Calculated properties

a-In2O3:O_i, at a site where it rests at charge 0 as a peroxide ion, with O bonded to In at 2.16 Å, In at 2.22 Å, and O bonded to In at 2.11 Å, In at 2.33 Å, In at 2.53 Å, Fermi level at the conduction band minimum, against ½O2; HSE06 (relaxed in HSE06) (remark: a learned potential made the glass; not checked against measurements, and a related check on crystals missed; one site in one model); charged-state formation energy (q = 0): 0.81 eV; charged-state formation energy (q = -1): 0.85 eV; charged-state formation energy (q = -2): 0.17 eV
wurtzite AlN co-doped with Mg (16.7% of cation sites) and Zr (16.7% of cation sites), film orientation (0001), -3% biaxial strain, single quasi-random Al32Mg8Zr8N48 supercell, mono-domain; DFT (r2SCAN) (remark: not checked against measurements); e33: 1.51 C m⁻²; e31: -0.76 C m⁻²; e15: -0.55 C m⁻²; effective piezoelectric stress coefficient e31,f of a clamped film: -1.35 C m⁻²